Calculated properties

Q: What does GGA-PBE give for a neutral S vacancy (3-fold site) in La4MgOS6 in P63mc (24-atom cell)?
A: The mean outward shift of the defect site's first shell of neighbours is -0.014 Å and the largest shift of a host atom is 0.181 Å.

Q: What does r²SCAN give for Sn_As in ordered InAs₀.₅Sb₀.₅ in P4̄m2 (1 in 8) (remark: doubtful)?
A: The substitution energy is 1.13 eV.

Q: What does MACE-MPA-0 (machine-learned potential) give for In2Ga2AlP5 in R3m?
A: The volume is 23.1 Å³/atom.

Task: estimate the r²SCAN result for Mg3ZnCd2Te6 in P31m.
Answer: density 4.683 g/cm³, mean distance to the nearest neighbour 2.743 Å, lattice constant a 7.880 Å, lattice constant c 7.442 Å, mean distance from Zn to its 4 nearest neighbours 2.662 Å and mean distance from Cd to its 4 nearest neighbours 2.849 Å

Q: What does r²SCAN give for ordered Mg₀.₅Zn₀.₅Se in R3̄m?
A: The mean electron effective mass is 0.24 m_e.

Q: What does GGA-PBE give for Ta₂CN in Imm2?
A: The density of states within about 0.4 eV of the Fermi level is 0.482 states/eV per atom.

Task: estimate the PBE+D3(BJ) result for a freestanding sheet of NbSSe in R3m (1 layer) (remark: doubtful).
Answer: work function 5.60 eV

Task: estimate the HSE06@PBE result for Cl_S (6-fold site) in CsSbS₂ in P2₁/c (6.25% Cl).
Answer: calculated gap between filled and empty levels 1.328 eV, net spin moment of the cell 1 μB and largest spin moment on one atom 0.260 μB

Task: estimate the GGA-PBEsol result for ordered Sn₀.₂₅Ge₀.₆₂₅Si₀.₁₂₅ in P3m1.
Answer: lattice constant a 4.142 Å and lattice constant c 13.64 Å

Q: What does r²SCAN give for TaNbCN in P3m1?
A: The lattice constant a is 2.999 Å and the lattice constant c is 5.732 Å.

Q: What does GGA-PBE give for TiWMoReS₈ in Pmm2 (remark: doubtful: it includes the strain energy of another functional's geometry)?
A: The formation energy is -0.86 eV/atom.

Task: estimate the DFT-LDA result for a Sc₂Al(101̄0) slab in P6₃/mmc (12.6 Å film) (remark: doubtful: it includes the strain energy of another functional's geometry).
Answer: surface energy 1.73 J/m2